transition-state theory on optB88-vdW//r²SCAN+rVV10 run on bare Cu(111), reaction [C2H4]H* + RuO4 → [C2H4]ORuO2(OH)* at a full inhibitor layer of iodoethane (bound by EtI → C2H5* + I*; 2.7 per nm²), 1.48 nm² cell, gas at 10 Pa (remark: not checked against measurements; an upper limit; with estimated vibrations) finished: log10 of the reactive uptake coefficient at 250 °C = 0.0
RPBE ΔSCF on r²SCAN+rVV10 geometries run on Ir(111) with a quarter monolayer of O adsorbed at fcc hollows in a (2×2) pattern, C atom (bonded to 2 O and C) of intact adsorbed acetic acid, coverage 0.98 per nm² (remark: at best metastable, as a reacted form is lower) finished: C 1s core-level binding energy (CLBE, Fermi-level reference, aligned to one measured peak) = 287.51 eV
r²SCAN+rVV10//rev-vdW-DF2 run on reaction SiH3N(C(CH3)(NCH3))(CH3)* → Me-amd* + SiH3* on Sc/Si-terminated ScSi(010) (axes c < a < b), Me-amd: N,N'-dimethylacetamidinate (remark: not checked against measurements; the program warned about an electronic state) finished: surface reaction energy ΔE, each adsorbate in its own cell = -0.91 eV
harmonic transition-state theory on optB88-vdW//rev-vdW-DF2 run on surface reaction BHF_ads → BH_ads + F_ads on single-crystal Rh(211) (remark: the same calculation in rev-vdW-DF2 missed its lab check on barriers; a lower path, on which other bonds change too, may exist) finished: log₁₀ of the forward rate constant kf (s⁻¹) at 200 °C = 2.5, log₁₀ of the forward rate constant kf (s⁻¹) at 300 °C = 4.2, log₁₀ of the forward rate constant kf (s⁻¹) at 400 °C = 5.4, log10 of the reverse rate coefficient in s⁻¹ per surface site at 300 °C, for unit coverages of the reacting species = 2.8
r²SCAN run on P substituting for Al at the Σ3 (112)[1-10] symmetric tilt grain boundary in L12 Al3Sc, 0.61 solute atoms per nm² (remark: not checked against measurements) finished: segregation energy from the same sort of site in bulk Al3Sc (negative if bound) at the most stable site = -1.22 eV
r²SCAN run on a-In-Zn-O (In:Zn = 1:5) containing an O_i defect, mean over sites (remark: a learned potential made the glass; not checked against measurements, and a related check on crystals missed; the RPA puts such levels lower in energy) finished: Ec − ε(2-/0) = 0.56 eV
HSE06 ΔSCF on r²SCAN+rVV10 geometries run on Si(100)-(2×1), with one H on each dimer atom, Ru atom (in C7H10Ru; bonded to H and 5 C, and to 2 Si of the surface) of the adsorbed product of the step Si-H* + Ru(EtCp)(dmpd) → Si-Ru(EtCp)* + Hdmpd (dmpd = 2,4-dimethylpentadienyl), coverage 0.85 per nm² (remark: its lab check passed, but had no case like this; its calibration, in a metal, may not carry over; the product may have lower forms; less sure, as electrons probably drifted into a level that the hole pulls down; less sure for a transition metal in a compound) finished: Ru 3d5/2 XPS binding energy referred to the vacuum level of the surface before adsorption and calibrated to a single measured peak = 284.67 eV
RPBE ΔSCF on r²SCAN+rVV10 geometries run on gaseous boron trichloride (BCl3), Cl atom (bonded to B; one of 3 alike), isolated molecule finished: Cl 2p3/2 photoelectron peak position on a vacuum-referenced binding-energy scale calibrated with one experimental line = 206.78 eV, Cl 2p3/2 binding energy shift relative to Cl bonded to H in gas-phase HCl = -0.61 eV
r²SCAN-D4//ωB97X-D3(BJ) run on electron-impact ion-pair formation from gas-phase P(OH) giving P⁺ + OH⁻ (remark: not checked against measurements) finished: thermodynamic energy threshold E_thr at 0 K = 12.77 eV
r²SCAN with HSE06 band edges run on Si2ON2 [Cmc21], interstitial Ru (remark: a lower state may be missing; such peaks were too low in GaN) finished: PL band maximum ħω_max for radiative capture of a VBM hole in charge state 0 = 1.30 eV
r²SCAN+rVV10 run on SiMe3(NHSiMe3) adsorbed on bare anatase TiO2(101), coverage 0.52 per nm², intact (remark: not checked against measurements) finished: E_slab+ads − E_slab − E_ads,free = -1.10 eV
RPBE//rev-vdW-DF2 run on dissociation of CHNH* into HCN* and H* on the Si-terminated HfSi(210) surface (lattice parameters b < c < a) finished: ETS − EIS, with the adsorbed reactant as initial state = 1.40 eV
r²SCAN on r²SCAN+rVV10 geometries run on a free-standing (001) film of 6 cation layers cut from tetragonal (P42/nmc) HfO2, indexed on a 3.6 × 3.6 × 5.2 Å cell, at +1.5% biaxial strain, bare (remark: not checked against measurements) finished: E_rel of the parent bulk at equal strain (ref. unstrained bulk m-phase, P21/c) = 168.6 meV per cation
rev-vdW-DF2 run on pristine Au(111), ordered monolayer of the thiol C11H25NS (R-SH → RS* + ½ H2, R = 11-aminoundecyl), 4.58 molecules per nm², 1 per cell (remark: not checked against measurements; without the metal adatoms that real thiolates bind; without the herringbone reconstruction) finished: reaction energy per molecule relative to the uncoated surface and gas-phase molecules (negative = favorable) = -1.54 eV, reaction energy per unit area relative to the uncoated surface and gas-phase molecules (negative = favorable) = -7.0 eV/nm²
r²SCAN run on amorphous mixed oxide of indium, gallium and zinc in the atomic proportions 2:1:3, Zn atom (bonded to 4 O; 2.46 Å from the defect) at interstitial H (charge +1; as a hydroxyl; nearest metals Zn at 2.5 Å, Zn at 2.5 Å, In at 2.7 Å, Zn at 2.7 Å and In at 3.0 Å) (remark: not checked against measurements; a learned potential made the glass; without the cell's charged background, about 0.2 eV higher per unit of positive charge; with the core hole its sign may differ) finished: initial-state Zn 1s core-level binding energy shift relative to the Zn average in the defect-free film = 0.75 eV, initial-state chemical shift of the Zn 1s XPS binding energy from the same atom's defect-free value = 0.22 eV
ωB97X-D3(BJ) run on gaseous SbCl3(OH2)⁻, doublet, in loosely held pieces, anion of: aquatrichloroantimony finished: E_ZPE = 0.724 eV, lowest vibrational frequency in the harmonic approximation = 12 1/cm, highest ν_harm = 3864 1/cm